First-principles data

At the DFT-r2SCAN level, a (107) slab of vanadium monophosphide (VP) in I41md shows an E_surf of 2.34 J m⁻².

At the DFT-r2SCAN level, a (0001) slab of WRe3C2 in P-6m2 shows an E_surf of 3.66 J m⁻².

At the DFT-r2SCAN level, a (11-1) slab of Ag2ScAlO4 in P2/m shows an E_surf of 0.78 J m⁻².

According to DFT-r2SCAN, a (101) slab of Li2TaO3(OH) in I-4 has an E_surf of 0.54 J m⁻².

At the DFT-r2SCAN level, a (100) slab of CuRh2Se4 in Fd-3m shows an E_surf of 0.74 J m⁻².

According to DFT-r2SCAN, a (0001) slab of ScCrCAs in P63mc has an E_surf of 1.91 J m⁻².

At the DFT-r2SCAN level, a (011) slab of CuAsTe in Pnma shows an E_surf of 0.35 J m⁻².

At the DFT-r2SCAN level, a (01-12) slab of PtGaAl in R-3m shows an E_surf of 1.13 J m⁻².

According to DFT-r2SCAN, a (10-11) slab of Hf2ZrNi9 in R-3m (spin-unpolarized) has an E_surf of 2.50 J m⁻².

According to DFT-r2SCAN, a (104) slab of LuCrCoSi2 in P4/nmm has an E_surf of 1.97 J m⁻².

At the r2SCAN+rVV10 level, the (110) surface of LiTlBr4 in I-4 shows an E_surf of 0.21 J m⁻².

At the DFT-r2SCAN level, a (112) slab of Mn4OsIr2Ga in I-4m2 shows an E_surf of 1.99 J m⁻².

According to DFT-PBEsol, a (001) slab of BaCoZnAs2 in I-4m2 has an E_surf of 0.66 J m⁻².

At the DFT-r2SCAN level, a (110) slab of Ag2HgZnCl4 in I-42m (remark: perhaps lowered by a distortion) shows an E_surf of 0.02 J m⁻².

According to DFT-r2SCAN, the (210) surface of Fr3OI in Pm-3m has an E_surf of 0.15 J m⁻².

At the DFT-r2SCAN level, the (102) surface of Mn3IrAl in P212121 shows an E_surf of 1.89 J m⁻².

According to DFT-r2SCAN, a (101) slab of K2TlGaO4 in I-4 has an E_surf of 0.79 J m⁻².

At the r2SCAN+rVV10 level, a (001) slab of Ac2O2Se in Pnma shows an E_surf of 0.94 J m⁻².

At the DFT-r2SCAN level, a (01-13) slab of MgScZrN3 in P3m1 (remark: may be polar) shows an E_surf of 1.75 J m⁻².

According to DFT-PBEsol, a (111) slab of Sc4MgMn in F-43m (spin-unpolarized) has an E_surf of 1.16 J m⁻².

At the r2SCAN+rVV10 level, a (001) slab of PrB2O4Cl in P-1 shows an E_surf of 0.43 J m⁻².

According to DFT-r2SCAN, a (100) slab of Ba2Sr2MnFeTaWO12 in Cc (remark: may be polar) has an E_surf of 1.03 J m⁻².

At the DFT-r2SCAN level, the (112) surface of NbWB2 in I41md shows an E_surf of 2.88 J m⁻².

According to DFT-r2SCAN, a (310) slab of Mg2CoRh5B2 in P4/mbm has an E_surf of 2.12 J m⁻².